According to HSEsol, YAg8Ga7Te8S8 in P1, #1 has a formation enthalpy of -0.6 eV atom⁻¹.
According to the study of doping limits (r2SCAN, against HSE06's band edges), Na2Zn2S3 in P2_1/c, #14 has a CBM energy minus n-type Fermi-level pinning energy of 0.95 eV.
At the r²SCAN level, α-Pt2Si (remark: +1.71 eV on another face) shows a r2SCAN adsorption energy of O relative to that of OH of 1.08 eV.
At the r²SCAN level, a helium interstitial defect (He_i) in Zr4GaC2 in Cmcm, #63 shows a binding energy of a single interstitial He atom of -2.18 eV, a ΔV_rel(He_i) of 2.3 Å3 and a change in total magnetization of the cell upon insertion of one He atom of 0.00 μB.
At the r2SCAN+U level, Pb3Fe10SnO20 in C2/m shows a compression modulus of 89 GPa.
According to r2SCAN (on a learned potential's structures, which DFT didn't relax again where its forces were small, with any size correction from that potential's own relaxations), Sc6Mg2O in Fm-3m, #225 has an activation barrier for interstitial hydrogen migration in three dimensions of 0.592 eV.
At the optB86b-vdW level, InAsTe3 in P2_1/m, #11 shows a total magnetic moment per atom of 0.0 μB per atom.
According to r²SCAN, LiAu3Ga3 in R-3 has a formation enthalpy of -0.3 eV atom⁻¹.
At the r²SCAN level, TbFeSi2 in Cmcm, #63 (remark: 4f moments left out) shows a total magnetic moment per atom of 0.0 μB per atom.
According to r²SCAN, GdAuIn in P-62m, #189 has a shear modulus μ of 36 GPa and an E of 96 GPa.
According to r²SCAN, Mo2Te3Se in P6_3/mmc, #194 has an optical dielectric constant calculated with r2SCAN of 14.87.
According to the study of doping limits (r2SCAN+rVV10, against HSE06's band edges), Mg2Hg3Se5 in I-4m2, #119 has a CBM energy minus n-type Fermi-level pinning energy of -0.49 eV.
According to a hydrogen-like model (on r2SCAN+rVV10's band mass), a gallium interstitial defect (Ga_i) in HgZn3Te4 in Pmn2_1, #31 (remark: a hydrogen-like estimate) has a DD-RSH-CAM donor ionization energy of 0.01 eV and a deepest defect level from the nearest band edge (DD-RSH-CAM) of 0.01 eV.
According to r²SCAN, antiperovskite Sc3InB in Pm-3m has a total magnetic moment per atom of 0.0 μB per atom.
According to r²SCAN, Hf2Sb2H in P-4m2 has a calculated band gap of 0.0 eV.
According to r²SCAN, a (100)-oriented surface of Pb24Ti7GeO40 in P1, #1 has a surface formation energy of 0.4 J m⁻².
At the r²SCAN level, Ni3Pt4Ga in I4/mmm, #139 shows a density of 15.85 g/cm^3, a signed distance to the hull of all other phases (positive above) of 5 meV per atom, an E_coh of 5.23 eV atom⁻¹ and a N(EF) of 0.73 per eV per atom.
According to r2SCAN+U, MgAs2O6 in P-31m, #162 has a total magnetic moment per atom of 0.0 μB per atom.
At the r²SCAN level, Pd5Se4 in P2_1/c, #14 (remark: with most of the surface rearranged) shows a degree of elongation of the equilibrium particle shape of 1.06, an equilibrium morphology flatness of 1.502, a percentage area of the main crystallographic form in the equilibrium habit of 22 %, a weighted surface energy of the Wulff shape of 0.69 J m⁻², a formation energy of a 5 nm nanoparticle of -0.220 eV atom⁻¹ and a sphericity (Wulff construction) of 0.91.
At the r2SCAN+D4 level, a (01-13)-oriented surface of AuGeTe in P-3m1, #164 (remark: perhaps lowered by a distortion) shows a surface formation energy of 0.1 J m⁻².
At the r²SCAN level, Ba3Sr2Ca4Mg3Si6O24 in P3 shows a formation enthalpy of -3.3 eV atom⁻¹.
At the r²SCAN level, Ta2Pt3S8 in Pbam, #55 shows a volume per atom of 21 Å3/atom.
At the r2SCAN+rVV10 level, CaGaN in P4/nmm, #129 shows a calculated band gap of 0.0 eV.
At the PBE0 level, Sr24Ca7NiO32 in R3m, #160 (remark: the magnetic order is undecided) shows a total magnetic moment per atom of 0.0 μB per atom.